DFT results

| Compound | Space group | System | Theory | Remark | Isotropic ²⁷Al hyperfine coupling a [MHz] | Axial ²⁷Al hyperfine coupling b (A∥ = a + 2b) [MHz] |
|---|---|---|---|---|---|---|
| θ-Al2O3 | - | vacancy on the Al sublattice, charge 0, spin 3/2, on the Al site with 4 O at a mean 1.77 Å, about C2 symmetry, nucleus: Al with 6 O at 1.85 to 2.02 Å, 1.9 Å from the atom with the most spin, mean of 4 alike | DD-PBE0 on HSE06 geometries | the ground state is unsure; the isotropic part lacks core polarization | -8.12 | 0.40 |
| wurtzite AlN | P63mc | vacancy of N, charge -2, spin 1/2, about Cs symmetry, nucleus: Al with 3 N at 2.02 to 2.04 Å, with the most spin | HSE06 | the isotropic part lacks core polarization | -5.73 | -15.0 |
| wurtzite GaN | P63mc | Al–vacancy complex (Al(Ga)–V(Ga)), charge 0, spin 3/2, about Cs symmetry, nucleus: Al with 4 N at 1.87 to 1.91 Å, part of the defect, 4.7 Å from the atom with the most spin | DD-PBE0 on HSE06 geometries | the isotropic part lacks core polarization | -7.14 | 0.38 |